Calculated properties

1. Ac2SiCl2 (P-3m1): r²SCAN+rVV10 volume 31 Å3/atom